Computed values

1. Ca<sub>4</sub>Cl<sub>8</sub>Hg [C2/m]: r2SCAN + SOC spin-orbit-induced spin splitting in the valence band 0.00 meV, k-linear spin-splitting coefficient of the valence band 0.00 eV Å, CB spin splitting 0.00 meV, SOC-induced spin-splitting parameter α (conduction band) 0.00 eV Å
2. Ag<sub>2</sub>Ba<sub>2</sub>Ca<sub>3</sub> [C2/m]: r²SCAN single-crystal elastic constant C11 26.3 GPa, single-crystal elastic constant C12 16.4 GPa, single-crystal elastic constant C13 13.3 GPa, single-crystal elastic constant C22 27.1 GPa, single-crystal elastic constant C23 16.4 GPa, single-crystal elastic constant C33 25.3 GPa
3. AsC<sub>2</sub>Sc<sub>4</sub>Sn [P-6m2]: r²SCAN volume-specific absorption cross-section σ<sub>abs</sub>/V of a small sphere in H₂O (400–700 nm) 20 μm²/μm³, volume-specific absorption cross-section σ<sub>abs</sub>/V of a small sphere in H₂O (700–1350 nm) 6.1 μm²/μm³
4. K<sub>2</sub>O<sub>12</sub>Os<sub>3</sub>Pu [C2]: r²SCAN volume per atom 15.2 Å^3/atom
5. BrIPd [P2<sub>1</sub>/c]: r2SCAN+rVV10 calculated band gap 0.82 eV
6. Cd<sub>2</sub>Hg<sub>2</sub>Se<sub>5</sub>Zn [I-4m2]: r2SCAN+rVV10 K/μ 3.59, P-wave velocity V<sub>P</sub> 3.37 km s⁻¹, v<sub>t</sub> 1.52 km s⁻¹, v<sub>m</sub> 1.72 km s⁻¹, Debye temperature (Θ<sub>D</sub>) 170 K, minimum phonon thermal conductivity 0.39 W m⁻¹ K⁻¹
7. NaNpO<sub>6</sub>Sr<sub>2</sub> [P2<sub>1</sub>/c]: r²SCAN valence-band separation E<sub>v1</sub> − E<sub>v2</sub> 0.00 eV
8. As<sub>2</sub>MnSe<sub>4</sub> [C2/m]: r2SCAN+rVV10 volume per atom 23.7 Å^3/atom
9. PdCd2In [P63/mmc]: r²SCAN mean Bader effective charge Q<sub>B</sub> of Pd -0.77 e, mean Bader effective charge Q<sub>B</sub> of Cd 0.20 e, mean Bader effective charge Q<sub>B</sub> of In 0.38 e
10. Ca<sub>2</sub>Li<sub>3</sub>MoO<sub>6</sub> [C2/m]: HSE calculated smallest valence-to-conduction band separation at the same k-point 1.85 eV
11. AgCIrLa<sub>2</sub> [P4/mmm]: r²SCAN calculated band gap 0.00 eV
12. BaIn<sub>7</sub> [P4/mmm]: r²SCAN mean Bader effective charge Q<sub>B</sub> of Ba 1.29 e, mean Bader effective charge Q<sub>B</sub> of In -0.18 e
13. Bi<sub>2</sub>CrMgO<sub>6</sub> [P-1]: r2SCAN+U mean Bader atomic volume of bismuth 16.9 Å^3, mean Bader atomic volume of magnesium 4.5 Å^3, mean Bader atomic volume of chromium 6.7 Å^3, mean Bader atomic volume of oxygen 12.1 Å^3
14. Pt<sub>2</sub>STe<sub>3</sub>Y<sub>6</sub> [C2/m]: r2SCAN+rVV10 mean Bader effective charge Q<sub>B</sub> of Y 1.76 e, mean Bader effective charge Q<sub>B</sub> of Pt -2.40 e, mean Bader effective charge Q<sub>B</sub> of Te -1.41 e, mean Bader effective charge Q<sub>B</sub> of S -1.56 e
15. BaCa<sub>4</sub>Sr<sub>3</sub> [Immm]: r²SCAN calculated band gap 0.00 eV
16. InRhRuTa [F-43m]: r²SCAN absorptive part of the interband relative permittivity at 0.5 eV 32, absorptive part of the interband relative permittivity at 0.75 eV 26, absorptive part of the interband relative permittivity at 1 eV 19, absorptive part of the interband relative permittivity at 1.25 eV 13, absorptive part of the interband relative permittivity at 1.5 eV 17, absorptive part of the interband relative permittivity at 2 eV 22
17. Co<sub>7</sub>Rh<sub>3</sub> [C2/m]: r²SCAN PDOS(E<sub>F</sub>) of cobalt 3d orbitals per eV per atom of Co 0.71, PDOS(E<sub>F</sub>) of rhodium 4d orbitals per eV per atom of Rh 0.62
18. Y3ZnSi3 [Imm2]: r²SCAN E<sub>f</sub> -0.78 eV/atom
19. GaSn<sub>2</sub> [R-3m]: r²SCAN plasma frequency 9.72 eV, rms band velocity at the Fermi level 14.6 ×10⁵ m/s, figure of merit ρ<sub>0λ</sub> 7.85 ×10⁻¹⁶ Ω m², plasma frequency along the direction where it is lowest 9.61 eV, maximum plasma frequency 9.93 eV, ρ<sub>0λ</sub> along the best axis 7.77 ×10⁻¹⁶ Ω m²
20. Cu<sub>2</sub>La<sub>3</sub>Sn<sub>2</sub> [Immm]: r²SCAN E<sub>f</sub> -0.60 eV/atom
21. Ag<sub>10</sub>BaLa [Pmmm]: r²SCAN compression modulus 71 GPa
22. KAgFe2Cl8 [P-3m1]: r2SCAN+U+rVV10 shifted to the HSE06 gap zero-frequency electronic refractive index 1.77, high-frequency relative permittivity 3.14, index of refraction n for 589 nm light 1.86, Δn (long-wavelength limit) 0.011, refractive-index anisotropy at 589 nm 0.027, reciprocal dispersive power 9.9
23. AuSnSrZn<sub>2</sub> [Imm2]: r²SCAN volume-specific absorption cross-section σ<sub>abs</sub>/V of a small sphere in H₂O (400–700 nm) 19 μm²/μm³, volume-specific absorption cross-section σ<sub>abs</sub>/V of a small sphere in H₂O (700–1350 nm) 5.8 μm²/μm³
24. Cl<sub>6</sub>KPuSr [P-31c]: r2SCAN+rVV10 volume per atom 32.6 Å^3/atom
25. Y2RhPt [Pmc21]: r²SCAN hyperbolic window width 0.00 eV, average interband contribution to Im(ε) in the 800–2500 nm range 34
26. Fe<sub>3</sub>SiV<sub>2</sub> [P6<sub>3</sub>/mmc]: r²SCAN average interband contribution to Im(ε) in the 800–2500 nm range 51
27. CrNi<sub>2</sub>S<sub>4</sub> [Imma]: r²SCAN compression modulus 86 GPa
28. C<sub>4</sub>H<sub>12</sub>F<sub>6</sub>N<sub>10</sub>Si [P-1]: r2SCAN + SOC spin-orbit-induced spin splitting in the valence band 0.00 meV, k-linear spin-splitting coefficient of the valence band 0.00 eV Å, CB spin splitting 0.00 meV, SOC-induced spin-splitting parameter α (conduction band) 0.00 eV Å
29. Be<sub>2</sub>CsF<sub>8</sub>Pu [R32]: r²SCAN volume per atom 16.6 Å^3/atom
30. IrSe<sub>2</sub>TeY<sub>4</sub> [P2/m]: r2SCAN+rVV10 plasma frequency 2.28 eV, rms band velocity at the Fermi level 3.35 ×10⁵ m/s, figure of merit ρ<sub>0λ</sub> 33.4 ×10⁻¹⁶ Ω m², plasma frequency along the direction where it is lowest 1.26 eV, maximum plasma frequency 2.84 eV, ρ<sub>0λ</sub> along the best axis 21.1 ×10⁻¹⁶ Ω m²
31. O<sub>4</sub>PbPt [C2/m]: r2SCAN+rVV10 E above hull 100 meV/atom, cohesive energy (E<sub>coh</sub>) 4.24 eV/atom, density 10.4 g/cm^3, heat of formation with spin-orbit effects included -0.780 eV/atom
32. AsO<sub>6</sub>Pt<sub>2</sub> [P4<sub>2</sub>/mnm]: r²SCAN PDOS(E<sub>F</sub>) of platinum 5d orbitals per eV per atom of Pt 0.34, PDOS(E<sub>F</sub>) of arsenic 4s orbitals per eV per atom of As 0.13, PDOS(E<sub>F</sub>) of arsenic 4p orbitals per eV per atom of As 0.034, PDOS(E<sub>F</sub>) of oxygen 2p orbitals per eV per atom of O 0.062